We ran rev-vdW-DF2 on the band of the bend of OH bonded to Si (the 2nd highest in wavenumber of 3 such; one mode per cell) at the reacting site after the step O-H* + O-MoOCl3* → (O)2MoOCl2* + HCl (earlier: MoOCl4 binds at O-H and loses Cl as HCl) on a-SiO₂ (4.1 OH/nm²) (simulation cell of 1.5 nm²) (remark: not checked against measurements; one small patch, and a learned potential made the glass; the product may have lower forms) and found that its surface-normal component of the infrared intensity per cell is 25 km/mol.